DFT results

DFT (r2SCAN) run on cubic Sr₃Ni₄Sn₄ intermetallic in I4̄3m, #217 finished: optical dielectric constant (real part, 633 nm) = -2.1, ε″(633 nm) = 16
DFT (r2SCAN) run on cubic CaLaIr₄ intermetallic in F4̄3m, #216 finished: optical dielectric constant (real part, 633 nm) = -13, ε″(633 nm) = 34
DFT (r2SCAN) run on tetragonal Ti₂Pt₂Cu₂InAl in P4̄m2, #115 finished: optical dielectric constant (real part, 633 nm) = 3.2, ε″(633 nm) = 19
DFT (r2SCAN) run on tetragonal ZrW₄Mo₅ intermetallic in P4/mmm, #123 finished: optical dielectric constant (real part, 633 nm) = -6.1, ε″(633 nm) = 30
DFT (r2SCAN) run on orthorhombic strontium rhodium copper germanide (Sr₂Rh₂CuGe₃) in Amm2, #38 finished: optical dielectric constant (real part, 633 nm) = -0.54, ε″(633 nm) = 15
DFT (r2SCAN) run on rhombohedral Sc₃Ni₈Sn intermetallic in R3m, #160 finished: optical dielectric constant (real part, 633 nm) = -4.6, ε″(633 nm) = 20
DFT (r2SCAN) run on rhombohedral yttrium tin sulfide (Y₂SnS) in R3m, #160 finished: optical dielectric constant (real part, 633 nm) = -1.4, ε″(633 nm) = 18
DFT (r2SCAN) run on Y4AsSe3 in I4/mmm finished: optical dielectric constant (real part, 633 nm) = -1.9, ε″(633 nm) = 1.5
DFT (r2SCAN) run on tetragonal Y₂RhIr intermetallic in P4/mmm, #123 finished: optical dielectric constant (real part, 633 nm) = -7.7, ε″(633 nm) = 9.9
DFT (r2SCAN) run on orthorhombic Ba₃Zn₁₁ intermetallic in Immm, #71 finished: optical dielectric constant (real part, 633 nm) = -2.1, ε″(633 nm) = 17
DFT (r2SCAN) run on cubic ScCu₄Sn intermetallic in F4̄3m, #216 finished: optical dielectric constant (real part, 633 nm) = -21, ε″(633 nm) = 31
DFT (r2SCAN) run on LaRhGa2 in P21/m finished: optical dielectric constant (real part, 633 nm) = -0.20, ε″(633 nm) = 21
DFT (r2SCAN) run on hexagonal strontium palladium phosphide (SrPdP) in P6̄m2, #187 finished: optical dielectric constant (real part, 633 nm) = 0.80, ε″(633 nm) = 8.0
DFT (r2SCAN) run on rhombohedral ytterbium zirconium sulfide (YbZr₄S₈) in R3̄m, #166 finished: optical dielectric constant (real part, 633 nm) = 5.1, ε″(633 nm) = 0.80
DFT (r2SCAN) run on tetragonal yttrium scandium niobium germanide (YScNb₂Ge₂) in P4mm, #99 finished: optical dielectric constant (real part, 633 nm) = 7.2, ε″(633 nm) = 20
DFT (r2SCAN) run on La6Sn3O2 in I4/mmm finished: optical dielectric constant (real part, 633 nm) = 3.5, ε″(633 nm) = 12
DFT (r2SCAN) run on orthorhombic Sr₃Ni₂Ga₃ intermetallic in Cmcm, #63 finished: optical dielectric constant (real part, 633 nm) = -5.0, ε″(633 nm) = 12
r2SCAN+rVV10 run on tetragonal UAsTe in P4/nmm, #129 finished: optical dielectric constant (real part, 633 nm) = 5.4, ε″(633 nm) = 7.4
DFT (r2SCAN) run on Nb10Ge6N in P-31m finished: optical dielectric constant (real part, 633 nm) = -1.8, ε″(633 nm) = 25
DFT (r2SCAN) run on hexagonal HfZr₂Zn₆ intermetallic in P6/mmm, #191 finished: optical dielectric constant (real part, 633 nm) = -0.42, ε″(633 nm) = 15
DFT (r2SCAN) run on tetragonal VCoRu₂ intermetallic in P4/mmm, #123 finished: optical dielectric constant (real part, 633 nm) = -11, ε″(633 nm) = 55
r2SCAN+rVV10 run on cubic copper hafnium telluride (Cu₃HfTe₄) in P4̄3m, #215 finished: optical dielectric constant (real part, 633 nm) = 7.9, ε″(633 nm) = 0.73
DFT (r2SCAN) run on hexagonal MgPdAg intermetallic in P6₃/mmc, #194 finished: optical dielectric constant (real part, 633 nm) = -10, ε″(633 nm) = 3.4
DFT (r2SCAN) run on tetragonal Ce₂IrIn₈ intermetallic in P4/mmm, #123 finished: optical dielectric constant (real part, 633 nm) = -5.0, ε″(633 nm) = 22
DFT (r2SCAN) run on rhombohedral NiAgZn₂ intermetallic in R3̄m, #166 finished: optical dielectric constant (real part, 633 nm) = -4.9, ε″(633 nm) = 12
r2SCAN+rVV10 run on Cs3AgPb2Br9 in P-3m1 finished: optical dielectric constant (real part, 633 nm) = 3.0, ε″(633 nm) = 0.59
DFT (r2SCAN) run on orthorhombic Y₂Ir₂Cu intermetallic in Immm, #71 finished: optical dielectric constant (real part, 633 nm) = 1.5, ε″(633 nm) = 17
DFT (r2SCAN) run on hexagonal strontium lanthanum platinum boride (SrLaPt₈B₂) in P6/mmm, #191 finished: optical dielectric constant (real part, 633 nm) = -3.8, ε″(633 nm) = 25
r2SCAN+rVV10 run on tetragonal barium strontium magnesium oxide (BaSr₂MgO) in P4/mmm, #123 finished: optical dielectric constant (real part, 633 nm) = -0.42, ε″(633 nm) = 6.7
DFT (r2SCAN) run on trigonal yttrium nickel arsenide (YNi₃As₂) in P3̄m1, #164 finished: optical dielectric constant (real part, 633 nm) = 1.5, ε″(633 nm) = 13
r2SCAN+rVV10 run on hexagonal zirconium antimonide (ZrSb) in P6₃/mmc, #194 finished: optical dielectric constant (real part, 633 nm) = 6.7, ε″(633 nm) = 13
DFT (r2SCAN) run on tetragonal Nb₅Pd₄Pt intermetallic in P4/mmm, #123 finished: optical dielectric constant (real part, 633 nm) = -15, ε″(633 nm) = 26